Simulation summary

Crystal & Space group & Method & Formation energy of the most stable exchange antisite pair [eV] \\
\hline
ScSbTe3 & Pnma & r2SCAN+rVV10 & 0.79 \\